formula	functional	segregation energy per defect [eV]	excess volume [Å]
Σ27(115) grain boundary in Cu with S for its tight atom, in a 2-fold cell	PET-MAD (a learned potential)	-0.264	0.586